First-principles data

According to PBEsol with a finer k-mesh on r2SCAN+rVV10 geometries, the RuAl/Al0.67Sc0.33N/RuAl stack in short circuit ((0001)-oriented wurtzite film, Ru-terminated (001) electrodes) (8 cation planes thick, ordered alloy with zigzag chains of the rarer cation, CsCl-type RuAl strained to fit the film, abrupt single-domain model, polarized from bottom to top, with one N moved from the film's outermost layer into the electrode at the top interface, one per 83 Å², neutral cell) (remark: not checked against measurements; the electrode is strained by up to 5.5%) has an energy to move that N into the electrode of 2.74 eV. According to LDA on r2SCAN+rVV10 geometries, a short-circuited WSi2(110)/wurtzite AlN(0001)/WSi2(110) capacitor (8 cation planes thick, tetragonal WSi2 strained to fit the film, abrupt single-domain model, polarized from bottom to top, with one N moved from the film's outermost layer into the electrode at the top interface, one per 75 Å², neutral cell) (remark: not checked against measurements; an electrode reconstructed) has an energy to move that N into the electrode of 4.07 eV. According to PBEsol with a finer k-mesh on r2SCAN+rVV10 geometries, the TiN/Al0.67Sc0.33N/TiN stack in short circuit ((0001)-oriented wurtzite film, Ti-terminated (111) electrodes) (8 cation planes thick, ordered alloy with zigzag chains of the rarer cation, rock-salt TiN strained to fit the film, abrupt single-domain model, polarized from bottom to top, with one N moved from the film's outermost layer into the electrode at the top interface, one per 55 Å², neutral cell) (remark: not checked against measurements; the electrode is strained by up to 5.6%) has an energy to move that N into the electrode of 8.02 eV.